DFT results

The (010) surface of Al4PAsSb2 (Cm) (8.3 Å film) was studied in r2SCAN, where its surface energy per unit area equals 0.71 J m-2.